With r2SCAN, we obtain for Sn₃AlAg₂Ge₃ (Pmma) a V/N of 25 Å^3/atom.